Computed values

## MgBeZn₂O₄ (space group I4̄2m), (100) surface, 8.8-Å-thick slab
DFT (PBEsol) results
computed band gap: 0.8 eV

## ZrNiGe (space group P6₃mc), (101̄0) surface, 10.6-Å-thick slab
HSEsol results
computed band gap: 0.0 eV